| crystal | symmetry | system | functional | ΔE_f [eV atom⁻¹] |
|---|---|---|---|---|
| Ba2TiSnO6 | P4/mmm | - | DFT (LDA) | -3.1 |
| Au2NaKRb4O2 | P4/mmm | (1,1) superlattice | DFT (PBEsol) | -0.7 |
| ZrHfCN | Pm | (2,2) superlattice | PET-OMAD-S (machine-learned potential) | -1.5 |
| SnAlZr3Hf3 | R3 | (1,1) superlattice | PET-OMat-S (machine-learned potential) | -0.2 |